First-principles data

alpha-quartz SiO2, copper on the silicon site, charge 0, spin 3/2, about C2 symmetry, nucleus: O with 2 Si at 1.61 Å, 4.25 Å from the atom with the most spin, mean of 2 alike by HSE06 => isotropic hyperfine parameter a for ¹⁷O -2.97 MHz, b(¹⁷O) in A∥ = a + 2b -1.00 MHz, nuclear quadrupole coupling constant of ¹⁷O -5.36 MHz, asymmetry parameter of the electric-field-gradient (EFG) tensor 0.18, spin-up minus spin-down electron count in the atom's Voronoi cell 0.016 electrons, site-projected net spin of s character (PAW sphere) 0.001 electrons